Calculated properties

When the orthorhombic dicalcium germanide(100) surface (top layer Ca, then Ca) is calculated with r2SCAN meta-GGA, the bulk CBM minus lowest unoccupied surface-state energy is 0.31 eV and the scalar surface stress ½ Tr f (positive if tensile) is 0.5 N/m.
When the (001) surface of CaMnSi (space group P4/nmm) (ending in Ca over Si) is calculated with r2SCAN meta-GGA, the outward shift δz of outer Ca atoms with respect to mid-slab is -0.03 angstrom.
We ran r2SCAN meta-GGA on the AlAu(100) surface (space group P2$_1$/m) (top layer Al, then Au) and found that its outward shift δz of outer Al atoms with respect to mid-slab is -0.23 angstrom.
When Ge on Zn's site in clinopyroxene CaZnGe2O6 (space group C2/c) is calculated with r2SCAN with HSE06 band edges, the number of unpaired spins in charge state +2 is 0.00, the number of unpaired spins in charge state +1 is 1 and the number of unpaired spins in charge state 0 is 0.00.
When aluminum on the hafnium site (Al$_{\mathrm{Hf}}$) in perovskite strontium hafnium sulfide (at the chemical potential limit most favorable to the defect) is calculated with r2SCAN with HSE06 band edges (remark: further charges may be stable), the E$_{form}$ (E$_F$ at midgap) is 1.04 eV.
When I$_2$La$_2$O$_4$Si (space group P$\bar{1}$) is calculated with r2SCAN+rVV10, the layer height h from lowest to highest nucleus is 8.10 angstrom, the bulk interlayer spacing is 11.10 angstrom and the shortest interatomic distance between layers is 4.15 angstrom.
When tetragonal MnFeAs (space group P4/nmm) is calculated with r2SCAN meta-GGA, the nearest-neighbour Mn–As distance is 2.50 angstrom and the nearest-neighbour Fe–As distance is 2.52 angstrom.
When NbSe$_2$ (niobium diselenide) (space group P$\bar{6}$m2) is calculated with HSE06 hybrid DFT, the calculated bandgap in the monolayer limit is 0.50 eV.
When La on Sr's site in Ba2SrWO6 (space group C2/m) is calculated with r2SCAN with HSE06 band edges (remark: further charges may be stable), the ZPL energy for hole capture by the 0 charge state is 3.93 eV, the relaxation energy E$_{rel}$ (hole capture, initial charge 0) is 0.85 eV, the ⟨ħω⟩ (h⁺ capture, initial q = 0) is 79 meV, the lower bound on the Huang–Rhys factor S for hole capture in charge state 0 is 10.8, the classical hole capture barrier (q = 0) is 2.78 eV and the peak emission energy E$_{em}$ for hole capture at charge 0 (if radiative) is 3.08 eV.
We ran r2SCAN with HSE06 band edges on interstitial Sc in spinel MgSc2Se4 (space group Fd-3m) (in the growth that favours it most) and found that its E$_{form}$ (E$_F$ at midgap) is 0.02 eV.
When carbon on the phosphorus site (C$_{\mathrm{P}}$) in Cu$_4$P$_{10}$Sn (space group R3m) (3a site (0, 0, 0.87), most favorable growth conditions for the defect) is calculated with r2SCAN with HSE06 band edges, the defect formation energy at the valence band maximum (q = +1) is 2.86 eV, the defect formation energy at the valence band maximum (q = 0) is 2.47 eV and the defect formation energy at the valence band maximum (q = -1) is 2.49 eV.
We ran r2SCAN+rVV10 on the BiInS$_2$(10$\bar{1}$1) surface (space group R$\bar{3}$m) (top layer half a plane of Bi, then S) and found that its work function Φ is 5.17 eV.
When a titanium interstitial (Ti$_{\mathrm{i}}$) in layered perovskite lanthanum dititanate (space group P2$_1$) is calculated with r2SCAN with HSE06 band edges (remark: further charges may be stable), the number of unpaired spins in charge state +4 is 0.00, the number of unpaired spins in charge state +3 is 1 and the number of unpaired spins in charge state +2 is 0.00.
We ran r2SCAN with HSE06 band edges on a calcium interstitial (Ca$_{\mathrm{i}}$) in Ca$_2$O$_4$Pd (space group Pbam) (assuming phase equilibrium with the bulk decomposition products) (remark: further charges may be stable) and found that its E$_{form}$ (E$_F$ at midgap) is 3.94 eV.
When the F$_4$H$_8$N$_2$OV(110) surface (space group Pna2$_1$) (top layer H (out of NH$_2$O), then NHO (out of NH$_2$O) and HF, from the bulk band edges) is calculated with r2SCAN+U+rVV10, the ionization energy is 5.13 eV.
When the (100) surface of Ca4ScZn5 (space group P4/mmm) (ending in Ca4Sc over 5 Zn and, on the other side, ending in 5 Zn over Ca4Sc) is calculated with r2SCAN meta-GGA, the averaged surface energy E$_{surf}$ is 1.03 J m-2 and the mean direction-averaged surface stress (tensile positive) is 0.5 N/m.